Formula; System; Theory; Remark; Result
V_O near the a-SiO₂/a-InGaZnO₄ interface, model 2; 4.4 Å into the amorphous SiO2 from interface 1, at a site bonded to 2 Si; r2SCAN; "one site in one model; a metastable level in HSE06; the same calculation in HSE06 missed its lab check"; +1/0 trap level above the valence band edge of amorphous InGaZnO₄ 0.66 eV
V_O plus 2 N replacing 2 neighboring O, near the a-Al₂O₃/a-InGaZnO₄ heterointerface; 0.6 Å into the amorphous Al2O3 from interface 1; TASK; "one site in one model; one charge is only metastable; includes a wider rearrangement of the stack; the same calculation in HSE06 missed its lab check"; +3/+2 trap level above the valence band edge of amorphous InGaZnO₄ 0.19 eV